Computed values

Compound & Space group & System & Method & Result \\
\hline
tetragonal Y$_{2}$Au$_{2}$In & P4/mbm, No. 127 & V$_\text{In}^{×}$, In-rich conditions & r2SCAN & defect formation energy 2.16 eV \\
rhombohedral CuAl$_{31}$As$_{31}$I & R3m, No. 160 & compare: mixture & LDA & calculated band gap in LDA 0.78 eV \\